DFT results

PBEsol on r2SCAN+rVV10 geometries run on freestanding (001)-oriented tetragonal HfO2 (P42/nmc) thin film with a thickness of 6 cation layers, orientation referred to a 3.6 Å × 3.6 Å × 5.2 Å cell, in-plane strain εxx = εyy = -1.5%, uncovered faces (remark: not checked against measurements) finished: surface energy σ (mean of both faces, relative to the equally strained crystal) = 1.4 J/m², total energy minus that of the strain-free bulk P21/c structure = 525.2 meV per cation, E_rel of the parent bulk at equal strain (ref. unstrained bulk m-phase, P21/c) = 163.8 meV per cation, absolute electrostatic potential energy difference between the vacuum regions on either side of the slab = 0.00 eV
r2SCAN on r2SCAN+rVV10 geometries run on a free-standing (001) film of 6 cation layers cut from tetragonal (P42/nmc) ZrO2, indexed on a 3.6 × 3.6 × 5.2 Å cell, at -3% biaxial strain, bare (remark: not checked against measurements) finished: surface energy σ (mean of both faces, relative to the equally strained crystal) = 1.3 J/m², total energy minus that of the strain-free bulk P21/c structure = 537.5 meV per cation, E_rel of the parent bulk at equal strain (ref. unstrained bulk m-phase, P21/c) = 209.7 meV per cation, absolute electrostatic potential energy difference between the vacuum regions on either side of the slab = 0.00 eV
one-shot HSE06 on r2SCAN+rVV10 orbitals and geometries run on a free-standing (001) film of 6 cation layers cut from tetragonal (P42/nmc) Hf0.5Zr0.5O2, indexed on a 3.6 × 3.6 × 5.2 Å cell, Hf and Zr in alternate planes, with 2 × (O added as a peroxide) on each face per 26 Å² cell (remark: not checked against measurements) finished: surface energy σ (mean of both faces, relative to the crystal and free O2 at 0 K) = 1.9 J/m², energy above the monoclinic bulk (space group P21/c), with O2 referenced to the free molecule at 0 K = 645.7 meV per cation, bulk energy of the parent phase with respect to monoclinic P21/c bulk = 125.5 meV per cation, ΔE_rxn for bare film + O2 → surface peroxide, per O added (negative if exothermic) = 0.522 eV, change in ionization potential relative to the bare film (from the bulk VBM, averaged over both surfaces) = 1.18 eV